Calculated properties

YSr₃S₄ in R3̄m, no. 166 was studied in r2SCAN meta-GGA, where its formation energy from the elements equals -2.39 eV atom⁻¹.